zinc-blende beryllium selenide, biaxial ε∥ = -1.2%, (111) plane / GW (G0W0 from HSE06) / theoretical bandgap energy 4.05 eV [measured: unstrained BeSe (adamantine, F-43m): band gap 4.3 eV (300 K)]
Cs2LaAgBr6 in Fm-3m / MACE-MPA-0 (machine-learned potential) / volume 39.5 Å³/atom
SrMgAl in P4/nmm / PBEsol / volume 28.7 Å³/atom
TaRuAl in Cmcm / r2SCAN+SOC / enthalpy of formation -0.48 eV per atom
GeO in P213 / PET-OMat-S (machine-learned potential) / volume 15.1 Å³/atom
InGa6P7 in Imm2, biaxial ε∥ = +1.6%, (001) plane / GFN1-xTB (tight binding) / E_strained − E_unstrained 3.721 meV/atom / mean biaxial stress (tension positive) 1.609 GPa
K3MgCdBiO6 in C2 / HSEsol / me* 0.41 m0
NiGaP in F-43m / MACE-MPA-0 (machine-learned potential) / volume 14.3 Å³/atom
high-temperature tetragonal niobium oxide phosphate, biaxial ε∥ = +0.8%, (100) plane / SevenNet-0+D3(BJ) (machine-learned potential) (remark: without LO-TO splitting) / highest-frequency Γ mode without LO–TO splitting 1100 cm⁻¹
CsCdClBr2 in P21/m / HSE06 / theoretical bandgap energy 4.35 eV
Cu2CdSiSe2Te2 in Fmm2 / r2SCAN / theoretical smallest direct gap 0.566 eV
Mg2SSe in R-3m, biaxial ε∥ = -1%, (0001) plane / optB88-vdW / E_strained − E_unstrained 1.774 meV/atom / mean biaxial stress (tension positive) -1.515 GPa
CdZn3S2Te2 in R3m / r2SCAN / minimum optical phonon frequency ω_min at the Γ point (imaginary modes negative) 26.96 cm⁻¹
MgZnCd2Te4 in Cm, biaxial ε∥ = +1.5%, (010) plane / PET-MAD-S 1.6 (machine-learned potential) / E_strained − E_unstrained 3.243 meV/atom / mean biaxial stress (tension positive) 1.043 GPa
Hf3Al2B4 in R32 / HSE06 / volume 12.4 Å³/atom
Pb2LaNbO6 in I4/m / r2SCAN / directionally averaged hole effective mass (harmonic mean) 0.672 m0
LaScNi2Al4 in Amm2 / WC (remark: doubtful: it includes the strain energy of another functional's geometry) / enthalpy of formation -0.57 eV per atom
Rb2KNbO4 in I-42m / PBEsol / elastic constant C13 27.91 GPa / elastic constant C33 51.01 GPa / elastic constant C44 9.36 GPa / Voigt-Reuss-Hill Poisson ratio ν_VRH 0.370 / polycrystalline longitudinal sound velocity 3.649 km s⁻¹ / aggregate shear-wave velocity VS 1.660 km s⁻¹
HfSn4S3Se7 in P3m1 / PET-OMat-S+D3(BJ) (machine-learned potential) / polycrystalline shear modulus in the Voigt-Reuss-Hill approximation 19.98 GPa / Young's modulus (Voigt–Reuss–Hill average) 50.21 GPa / elastic constant C11 110.3 GPa / elastic constant C12 31.58 GPa / elastic constant C13 15.70 GPa / elastic constant C33 29.85 GPa
Sr2CuO2I in R-3m / r2SCAN / polycrystalline shear modulus in the Voigt-Reuss-Hill approximation 20.37 GPa / Young's modulus (Voigt–Reuss–Hill average) 53.83 GPa / elastic constant C11 84.17 GPa / elastic constant C12 39.40 GPa / elastic constant C13 29.87 GPa
WC-type molybdenum phosphide, uniaxial [1-100] strain of +1.6% / r2SCAN / minimum optical phonon frequency ω_min at the Γ point (imaginary modes negative) 391.8 cm⁻¹
BaSrPt2Ge6 in Amm2, uniaxial [001] strain of -1.5% / rev-vdW-DF2 / volume 22.0 Å³/atom
Ti4In3 in P6/mmm / PBEsol / density of states N(E) averaged over approximately EF ± 0.2 eV 0.559 states/eV per atom
MoRu3Si2 in P4/mmm / r2SCAN / enthalpy of formation -0.48 eV per atom
LaAuTe2 in Pnnm / HSE06 / density ρ 7.013 g/cm^3 / mean nearest-neighbour distance 2.765 Å / a-axis length 7.104 Å / unit-cell parameter b 8.067 Å / cell length c 4.884 Å / avg. 1NN shell distance (Te site) 2.608 Å
GeHf2SiSb2 in P-4m2 / r2SCAN / ρ0 × λ (∥ c) 48.59 10⁻¹⁶ Ω m²
Cd3S2Se in P63mc / PBEsol / volume 25.8 Å³/atom
ScY2Ga2N5 in R3m, fixed ScIn2Ga2N5 cell / vdW-DF2 / theoretical bandgap energy 1.78 eV
Ag2HgSiTe4 in I-42m / LMBJ / theoretical smallest direct gap 0.503 eV
Mo3Al in Immm / SG4 / density of states N(E) averaged over approximately EF ± 0.2 eV 0.739 states/eV per atom / average electron speed at the Fermi level 3.803 10⁵ m/s
Ta3Al5 in Cmmm / PBEsol / volume 16.1 Å³/atom
MgAgCu2 in I4/mmm / PBEsol / elastic constant C13 97.24 GPa / elastic constant C33 136.2 GPa / elastic constant C44 69.78 GPa / ħω_p (directional average) 8.464 eV / in-plane Drude plasma frequency 8.388 eV / free-carrier plasma energy in the c direction 8.614 eV